Calculated properties

diamond-cubic germanium, vacancy–H complex (V_Ge–Hᵢ), ground-state configuration in each charge state | HSE06 hybrid DFT (remark: the spin is unsure) | change in defect formation energy at -1.5% volumetric strain under hydrostatic deformation, charge state -1, Fermi level at the VBM: -71 meV | change in defect formation energy at +1.5% volumetric strain under hydrostatic deformation, charge state -1, Fermi level at the VBM: 53 meV | ΔEf at -2% biaxial strain in the (001) plane, lowest-energy defect orientation, q = -1, EF = E_VBM: -305 meV | ΔEf at +2% biaxial strain in the (001) plane, lowest-energy defect orientation, q = -1, EF = E_VBM: -145 meV | strain-induced shift in formation energy for the lowest-energy defect orientation, uniaxial stress along [110], -1% strain, q = -1, EF = E_VBM: -132 meV | strain-induced shift in formation energy for the lowest-energy defect orientation, uniaxial stress along [110], +1% strain, q = -1, EF = E_VBM: -52 meV
bixbyite indium oxide, Sn–O complex (Sn_In–Oᵢ), ground-state configuration in each charge state | HSE06 hybrid DFT (remark: not checked against measurements) | change in defect formation energy at -1.5% volumetric strain under hydrostatic deformation, charge state +1, Fermi level at the VBM: 108 meV | change in defect formation energy at +1.5% volumetric strain under hydrostatic deformation, charge state +1, Fermi level at the VBM: -104 meV | ΔEf at -2% biaxial strain in the (001) plane, lowest-energy defect orientation, q = +1, EF = E_VBM: 126 meV | ΔEf at +2% biaxial strain in the (001) plane, lowest-energy defect orientation, q = +1, EF = E_VBM: -155 meV | strain-induced shift in formation energy for the lowest-energy defect orientation, uniaxial stress along [110], -1% strain, q = +1, EF = E_VBM: -10 meV | strain-induced shift in formation energy for the lowest-energy defect orientation, uniaxial stress along [110], +1% strain, q = +1, EF = E_VBM: -77 meV